{"compound": "CdZn₂STe₂(11-20)", "space_group": "P3m1", "system": "8.5 Å thick", "method": "DFT-LDA", "remark": "doubtful: it includes the strain energy of another functional's geometry", "surface energy [J/m²]": 0.42}
{"compound": "zincblende indium nitride", "system": "nickel at the indium position, x_Ni = 12.5%", "method": "PBEsol+DMFT", "largest lasting moment of a d shell in the paramagnet [μB]": 2.636, "largest instantaneous moment of a d shell [μB]": 2.699}
{"compound": "Cd4Al3GaBi4Te4", "space_group": "R3m", "method": "SevenNet-0 (machine-learned potential)", "elastic constant C44 [GPa]": 9.37, "highest zone-centre vibration of the computed cell [cm⁻¹]": 253.0, "energy of mixing from CdGaBiTe and CdAlBiTe in the R3m structure [meV/atom]": -0.920, "Poisson's ratio (Hill average)": 0.364, "longitudinal speed of sound in a polycrystal [km/s]": 2.916, "transverse speed of sound in a polycrystal [km/s]": 1.349}
{"compound": "Ti₂CoGa", "space_group": "P4/mmm", "method": "GGA-PBEsol", "lattice constant a [Å]": 2.762, "lattice constant c [Å]": 7.276}
{"compound": "germanium carbide", "space_group": "P2/m", "system": "2D form, 1L", "method": "rVV10", "work function [eV]": 4.40}
{"compound": "Au₂Sn₃", "space_group": "R-3c", "method": "r2SCAN+SOC", "density of states within about 0.2 eV of the Fermi level [states/eV per atom]": 0.394}
{"compound": "Ti₂Ir₆B", "space_group": "Fm-3m", "system": "niobium at the titanium position, substituted fraction x = 1/8", "method": "r2SCAN-L", "substitution energy [eV]": 0.80}
{"compound": "PtNiSb₄", "space_group": "P2/m", "method": "AM05", "density of states within about 0.4 eV of the Fermi level [states/eV per atom]": 0.372}
{"compound": "NbVSb₄", "space_group": "Cm", "system": "tantalum at the niobium position, substituted fraction x = 1/6", "method": "PET-OMAD-S (machine-learned potential)", "substitution energy [eV]": 0.41}
{"compound": "VAgAl₂(110)", "space_group": "P4/mmm", "system": "9.7 Å thick", "method": "HSE06 hybrid DFT", "work function [eV]": 4.45}
{"compound": "Ge2Si3", "space_group": "I-4m2", "system": "neutral Ge vacancy (next to 2 Ge and 2 Si), 50-atom cell, Si-rich", "method": "SCAN+rVV10", "remark": "doubtful: it includes the strain energy of another functional's geometry", "formation energy [eV]": 3.58}
{"compound": "Pd₂Ge₃", "space_group": "Pnma", "method": "r2SCAN meta-GGA", "lattice constant a [Å]": 16.79, "lattice constant b [Å]": 3.237, "lattice constant c [Å]": 6.340, "density [g/cm³]": 8.305, "mean distance to the nearest neighbour [Å]": 2.515, "shortest distance between two atoms [Å]": 2.514}